Computed values

Task: estimate the r2SCAN with a full core hole result for an O atom (of a hydroxyl; neighbours Ga at 1.93 Å (which has 4 O), In at 2.21 Å (5 O); H at 0.974 Å; 0.97 Å from the defect) at interstitial H (charge +1; as a hydroxyl; nearest metals Ga at 2.4 Å, Ga at 2.6 Å, In at 2.6 Å, Zn at 2.8 Å and In at 3.3 Å) in a-InGaZnO (In:Ga:Zn = 1:4:1) (spectrum broadened by 1 eV, photon energies calibrated using the experimental ZnO peak) (remark: not checked against measurements; a learned potential made the glass; includes a lasting rearrangement of the glass).
Answer: X-ray absorption cross-section σ at O K-edge peak 1 of 2 1.38 Mb and O K-edge absorption cross section at the 2nd of 2 peaks 0.46 Mb

Q: What does r2SCAN with half a core hole give for an O atom (neighbours Zn at 1.92 Å (which has 4 O), In at 2.07 Å (6 O), In at 2.09 Å (5 O)) in amorphous indium zinc oxide with an atomic In:Zn ratio of 2:1 (quenched, defect-free, sample ID 4, 1 eV broadening applied, energy calibrant: measured ZnO peak) (remark: not checked against measurements; a learned potential made the glass)?
A: The X-ray absorption cross-section σ at O K-edge peak 1 of 2 is 0.81 Mb and the O K-edge absorption cross section at the 2nd of 2 peaks is 1.04 Mb.